Computed values

Crystal	Symmetry	Method	Result
NaTl₂PuI₆	R3	DFT-HSE06	calculated Eg^dir 2.77 eV
La₇Nb₃W₄O₃₀	P-1	DFT-r2SCAN	calculated Eg^dir 3.81 eV; calculated band gap with SOC 3.74 eV
RbSb(SO₄)F₂	Pna2₁	DFT-HSE06	calculated Eg^dir 6.41 eV; calculated band gap with SOC 6.13 eV; calculated smallest same-k valence-to-conduction gap with SOC 6.30 eV
LFP	Pnma	DFT-HSE06	calculated Eg^dir 4.18 eV